CoPt₂Cu₂ (P3̄m1, no. 164), -1.2% strain applied along the [0001] axis
functional: GGA-PBEsol
net spin moment: 0.4 μ_B/atom

BaMgCo5P2 (P4/mmm)
functional: GGA-PBEsol
net spin moment: 0.3 μ_B/atom

Nb₅Mo₄Fe (P4/mmm, no. 123)
functional: AM05
net spin moment: 0.1 μ_B/atom

Nb₃VAs₄Te₄ (C2, no. 5)
functional: r²SCAN
net spin moment: 0.2 μ_B/atom

nickel (Fm3̄m, no. 225)
functional: WC
net spin moment: 0.6 μ_B/atom
measured: saturation moment per atom = 0.6 μB (bulk)

PtCoCu6 (P4/mmm), +2.4% biaxial strain in the (001) plane
functional: r²SCAN
net spin moment: 0.2 μ_B/atom

MoPt3 (Pm-3m), +1.5% biaxial strain in the (001) plane
functional: GGA-PBEsol
net spin moment: 0.4 μ_B/atom

MnPt₃Ni₄ (P4/mmm, no. 123), (001)-plane biaxial strain: +1%, cell clamped out of plane
functional: HSE12s
remark: not the ground state
net spin moment: 1.2 μ_B/atom

manganese aluminum (Pm3̄m, no. 221), (110) in-plane biaxial strain of +0.5%
functional: r2SCAN-L
net spin moment: 1.0 μ_B/atom

Co₆PtGe₄ (P3m1, no. 156)
functional: r²SCAN
net spin moment: 0.6 μ_B/atom

Ir₄Mn (C2/m, no. 12), at p = 4 GPa
functional: PBEsol+SOC
net spin moment: 0.0 μ_B/atom

manganese disulfide (P6₃mc, no. 186), (0001)-plane biaxial strain: -3.6%, cell clamped out of plane
functional: rev-vdW-DF2
net spin moment: 0.8 μ_B/atom

VPt₃Se₆Te₂ (P3m1, no. 156), -2% strain applied along the [112̄0] axis
functional: SCAN+rVV10
net spin moment: 0.1 μ_B/atom

Ti₃VO₈ (Pm, no. 6)
functional: GGA-PBEsol
net spin moment: 0.1 μ_B/atom

Co₃Fe (Pmmn, no. 59)
functional: GGA-PBEsol
net spin moment: 1.8 μ_B/atom

V₂Co₃Ni (C2, no. 5)
functional: GGA-PBEsol
net spin moment: 0.2 μ_B/atom

Sc₅CoGa₄ (P4/mmm, no. 123), (001)-plane biaxial strain: -3%, cell clamped out of plane
functional: PBEsol+SOC
net spin moment: 0.1 μ_B/atom

Ti₂Co₃Ag₂ (R3m, no. 160)
functional: GGA-PBEsol
net spin moment: 0.3 μ_B/atom

VPt₂Al₄ (R3̄m, no. 166), +2% strain applied along the [11̄00] axis
functional: r²SCAN
remark: not the ground state
net spin moment: 0.0 μ_B/atom

CoNi (Pm-3m)
functional: AM05
net spin moment: 1.1 μ_B/atom
measured: CoNi (Fm-3m): saturation moment per atom = 1.2 μB (extrapolated to 0 K and infinite field, magnetic induction)

Hf4MnFe3 (P4/mmm), at 2 GPa
functional: HSE
net spin moment: 0.1 μ_B/atom

Ru₃Co₄Sn₂ (P3̄m1, no. 164)
functional: GGA-PBEsol
remark: not the ground state
net spin moment: 0.3 μ_B/atom

Fe₅CoPd₂Ni₂ (P4/mmm, no. 123), (001) in-plane biaxial strain of -1%
functional: r²SCAN
net spin moment: 1.9 μ_B/atom

FeSi-type chromium monogermanide, at p = 9 GPa
functional: optB86b-vdW
net spin moment: 0.3 μ_B/atom

LaMnSbO₆ (P312, no. 149), at p = 3 GPa
functional: PBEsol+U
net spin moment: 0.3 μ_B/atom

MnC18N5H16O4 (P-1), +1.5% uniaxial strain along [001]
functional: r2SCAN+SOC
net spin moment: 0.1 μ_B/atom

MgMnPt₂N (P4/mmm, no. 123)
functional: LDA+SOC
remark: not the ground state
net spin moment: 0.4 μ_B/atom

CaCu5-type lanthanum pentanickel (P6/mmm, no. 191)
functional: GGA-PBEsol
net spin moment: 0.2 μ_B/atom

ScHfIrCo (F4̄3m, no. 216), (110) in-plane biaxial strain of +1%
functional: MS-PBEl
net spin moment: 0.3 μ_B/atom

MnFe (Pm3̄m, no. 221)
functional: GGA-PBEsol
net spin moment: 1.5 μ_B/atom

ScFeC2 (Amm2)
functional: LDA+U
net spin moment: 0.2 μ_B/atom

Ti₃Co₄Ag (P3m1, no. 156)
functional: r²SCAN
net spin moment: 0.8 μ_B/atom